Formula & Case & Theory & Aluminum–antimony separation along the bond to the leaving group [Å] & Magnitude of the imaginary vibrational frequency [1/cm] & Interatomic distance r(Al-Br) for the developing bond [Å] & Attack angle relative to the bond to the leaving group [degrees] \\
\hline
second saddle point along the reaction path for Al–Sb bond rupture by HBr in water-solvated AlCl2(H2O)-SbH2 (cluster model for AlSb) & 3 further explicit waters, etchant at 1 mol/L, its parts already together, direct path with no adduct; at this point: Al-Br forms and Al-Sb breaks & B3LYP-D4/C-PCM & 2.814 & 37 & 3.570 & 67 \\